## orthorhombic PtAsS (space group Pca2_1)
HSE06 hybrid DFT results
calculated energy gap: 0.00 eV

## sphalerite-type cadmium selenide
DD-r2SCANH with spin-orbit coupling results
calculated energy gap: 1.81 eV
lab value: band gap 1.7 eV (sphalerite, 300 K, direct)

## triclinic manganese aluminum chloride MnAlCl6 (space group P1)
HSE06 hybrid DFT results
calculated energy gap: 1.91 eV

## monoclinic Sr2As2O7 (strontium pyroarsenate) (space group C2/m)
r2SCAN meta-GGA results
elastic shear modulus: 27 GPa
modulus of elasticity: 73 GPa